Calculated properties

Compound	Symmetry	Case	Theory	Remark	Result
triclinic Sr2CaGa2P4	P1, no. 1	-	DFT-r2SCAN	-	harmonic mean of the directional hole effective masses 0.348 m_0
orthorhombic sodium aurate	Cmcm, no. 63	-	AM05	-	harmonic mean of the directional hole effective masses 2.058 m_0
orthorhombic strontium pyrotantalate	Cmc2_1, no. 36	-	TASK	doubtful	harmonic mean of the directional hole effective masses 1.839 m_0
BaLuAuS2Te	Cmcm	-	DFT-r2SCAN	-	harmonic mean of the directional hole effective masses 0.474 m_0
C5BCl2MnO5	Fdd2	at 2 GPa	optB88-vdW	doubtful	harmonic mean of the directional hole effective masses 6.223 m_0
rhombohedral SrCaO2	R-3m, no. 166	-2% biaxial strain in the (0001) plane	DFT-PBEsol	-	harmonic mean of the directional hole effective masses 0.852 m_0; strain energy 8.592 meV atom⁻¹; mean biaxial stress (tension positive) -4.433 GPa
tetragonal carbon dioxide	P4_2/mnm, no. 136	at 1 GPa	PBEsol+D3	doubtful	harmonic mean of the directional hole effective masses 2.610 m_0
cubic CaHfPb2O6	F-43m, no. 216	-	SCAN	doubtful	harmonic mean of the directional hole effective masses 1.494 m_0